First-principles data

When the band of the bend of OH bonded to two Hf (the highest in wavenumber of 4 such; one mode per cell) at the reacting site after the step O-H* + Hf(OMe)4 → O-Hf(OMe)3* + MeOH on hydroxylated (-111)-oriented monoclinic HfO$_2$ surface with 2.3 × 10¹⁴ terminal and 2.3 × 10¹⁴ bridging OH per cm² (1.3 nm² supercell) is calculated with r2SCAN+rVV10 (remark: such values missed their lab check in r2SCAN+rVV10; the product may have lower forms), the vibrational frequency in the harmonic approximation is 1026 cm-1 and the harmonic vibrational frequency upon H-to-D isotopic substitution is 750 cm-1.